Computed values

RPBE on r2SCAN geometries run on IrO2 [P42/mnm], Ta migration by the vacancy mechanism, on Ir's site, paired with a vacancy of Ir (remark: the same calculation in r2SCAN missed its lab check; a lower path may be missing) finished: activation energy of diffusion at a fixed vacancy concentration = 3.80 eV
PBEsol on r2SCAN geometries run on AlNi [Pm-3m], vacancy-assisted Nb migration, on Al's site, paired with a vacancy of Al (remark: the same calculation in r2SCAN missed its lab check; an upper bound) finished: activation energy of diffusion at a fixed vacancy concentration = 1.72 eV